First-principles data

With RPBE//rev-vdW-DF2, we obtain for Ni(cyclo[C(CHCH3)CHCHCHCH])(EtCp) adsorbed on Si-terminated NiSi2(111) (remark: the same calculation in rev-vdW-DF2 missed its lab check) a formation energy w.r.t. Ni(s) + CH₄(g) + H₂(g) of 17.44 eV.

Calculations on OH adsorbed on Co/Si-terminated CoSi(100) with RPBE//rev-vdW-DF2 (remark: the same calculation in rev-vdW-DF2 missed its lab check) yield a formation energy with H₂O(g) and H₂(g) as reference states of -0.54 eV.

Calculations on CH₃CH(CH₂)CH₃ adsorbate on Al₃Ti(110), Al-terminated with rev-vdW-DF2 (remark: this method missed its lab check) yield a formation energy with CH₄(g) and H₂(g) as reference states of 2.27 eV.

With rev-vdW-DF2, we obtain for CHCHCHC on O-precovered Ru(0001) (11.8 O/nm²) (1.02 nm² cell) (remark: this method missed its lab check on clean surfaces) a formation energy with CH₄(g) and H₂(g) as reference states of 5.41 eV and an E_ads − E_ads(clean surface), positive if weaker of 2.40 eV.

With r²SCAN, we obtain for H interstitial near the amorphous Al₂O₃/amorphous In₃GaZn₂O₈ interface (0.5 Å into the amorphous Al2O3 from interface 2, bonded to 1 O at charge +1, bonded to 1 In + 1 Zn at charge -1, Fermi level at the VBM of amorphous In3GaZn2O8, against H2 molecules) (remark: one site in one model; not checked against measurements) a defect formation energy E_f for q = 0 of 2.56 eV and a defect formation energy E_f for q = -1 of 2.99 eV.

With rev-vdW-DF2, we obtain for O(ads) on Mo(110) with an existing (CH₃)₃CN coverage of 1.7 nm⁻² (1.75 nm² cell) (remark: this method missed its lab check on clean surfaces) a formation energy with H₂O(g) and H₂(g) as reference states of -1.90 eV.

Calculations on Ta(NH₃)Br₄(ads) on nitrogen-terminated ε-TaN(10-11) with rev-vdW-DF2 (remark: this method missed its lab check; some starts fell apart, so it may be short-lived) yield an E_f (vs. Ta(s), HBr(g), NH₃(g), H₂(g)) of -8.47 eV.

Calculations on N_O in amorphous In-Ga-Zn-O (In:Ga:Zn = 3:1:2) (mean over 3 sites with 3 In around the defect's anion, Fermi level at the conduction band minimum, against ½N2 and ½O2) with HSE06 (remark: a learned potential made the glass; not checked against measurements, and a related check on crystals missed) yield an E^f (q = -1) of 4.61 eV.